DFT results

TiIrO4 [Cmmm, #65] by GGA-PBE => D(E) averaged from about 0.2 eV below to about 0.2 eV above E_F 0.392 states/eV per atom, shear modulus (VRH average) 97.07 GPa, Young's modulus (Voigt–Reuss–Hill average) 257.5 GPa
CaCd3 [Pm-3m] by GGA-PBE => D(E) averaged from about 0.2 eV below to about 0.2 eV above E_F 0.566 states/eV per atom
Ti3CoPd2Ge3(010) [Amm2, #38], 11.5 Å film by GGA-PBE => D(E) averaged from about 0.2 eV below to about 0.2 eV above E_F 0.753 states/eV per atom
In2GaSeS3 [P3m1, #156] by r2SCAN+rVV10 => D(E) averaged from about 0.2 eV below to about 0.2 eV above E_F 0.424 states/eV per atom
β-LiPb [Pm-3m], (110) surface, 14.9 Å film by PBE+D3 => D(E) averaged from about 0.2 eV below to about 0.2 eV above E_F 0.424 states/eV per atom
TaWC(11-20) [P3m1, #156], 6.1 Å film by GGA-PBE => D(E) averaged from about 0.2 eV below to about 0.2 eV above E_F 0.708 states/eV per atom
B20 PtAl(001) [P2_13, #198], 4.9 Å film by GGA-PBEsol => D(E) averaged from about 0.2 eV below to about 0.2 eV above E_F 0.406 states/eV per atom
O'3-NaNiO2 [C2/m], (100) surface, 7.5 Å film by DFT-LDA => D(E) averaged from about 0.2 eV below to about 0.2 eV above E_F 0.314 states/eV per atom, DOS spin polarization near E_F -33.78 %, maximum local spin moment 0.708 Bohr magnetons